Computed values

* thermal atomic layer deposition of iridium on the Ir(111) surface from Ir(Me-amd)(CO)₂ and N₂O, doses: 10 Pa for 2 s then 100 Pa for 10 s, with 5 s purges, Me-amd: N,N'-dimethylacetamidinate: a mean-field microkinetic model on RPBE//rev-vdW-DF2 (worse than guessing on published processes) (remark: this model missed its lab check; the model has no sink for the precursor's carbon, so any that stays limits growth; self-limited growth, with solid C favoured; growth that counts as self-limited may still rise with the dose) net Ir loading per cycle at T = 300 °C 2.1 atoms/nm²